Simulation summary

* m-HfO$_{2}$, fluorine dopant on an oxygen site next to a nitrogen dopant on an oxygen site (F$_{O}$–N$_{O}$), charge -1, spin 1/2, on the O site with 4 Hf at a mean 2.20 Å and the O site with 3 Hf at a mean 2.08 Å, about C1 symmetry, nucleus: Hf with 7 O at 2.07 to 2.24 Å, 3.19 Å from the atom with the most spin: HSE06 (remark: hardly checked against measurements for such a metal; the orbital term is left out, and may be large; the isotropic part lacks core polarization) ¹⁷⁷Hf HFC principal value A$_{ii}$ (lowest in magnitude) -6.41 MHz, principal component of A(¹⁷⁷Hf) with the second-largest magnitude -24.2 MHz, largest-magnitude principal value of the ¹⁷⁷Hf hyperfine tensor -26.4 MHz
* ZrHfO$_{4}$ (space group Pc, #7), fluorine dopant on an oxygen site next to a vacant oxygen site (F$_{O}$–Va$_{O}$), polar orthorhombic phase, Hf and Zr in alternate (001) planes, charge 0, spin 1/2, on the O site with 2 Hf and 1 Zr at a mean 2.11 Å and the O site with 2 Hf and 2 Zr at a mean 2.19 Å, about C1 symmetry, nucleus: Hf with 5 O at 2.09 to 2.22 Å and 1 F at 2.19 Å, 3.21 Å from the atom with the most spin: HSE06 (remark: hardly checked against measurements for such a metal; the orbital term is left out, and may be large; the isotropic part lacks core polarization) ¹⁷⁷Hf HFC principal value A$_{ii}$ (lowest in magnitude) -11.2 MHz, principal component of A(¹⁷⁷Hf) with the second-largest magnitude -24.6 MHz, largest-magnitude principal value of the ¹⁷⁷Hf hyperfine tensor -30.5 MHz